Formula & Symmetry & System & Functional & Result \\
\hline
Au$_6$AgRbS$_4$ & Cm, No. 8 & ε = +2% along [010], all other strain components zero & PET-OMat-S (machine-learned potential) & strain-induced change in total energy 4.895 meV per atom; uniaxial stress σ (positive in tension) 2.799 GPa \\
GeTiO$_4$ & P$\bar{3}$m1, No. 164 & under uniaxial strain of +0.75% in the [11$\bar{2}$0] direction & PBEsol & strain-induced change in total energy 0.245 meV per atom; uniaxial stress σ (positive in tension) 0.490 GPa \\
ScInSTe$_2$ & - & isolated sheet, biaxial in-plane strain ε = -2% & PBEsol & strain-induced change in total energy 8.468 meV per atom; average in-plane stress (tensile positive) -2.327 N/m \\
PbSiF$_6$ & R$\bar{3}$, No. 148 & biaxially strained by -0.5% in the (10$\bar{1}$0) plane & LDA & strain-induced change in total energy 0.137 meV per atom; half-trace of the in-plane stress tensor (compression negative) -0.221 GPa \\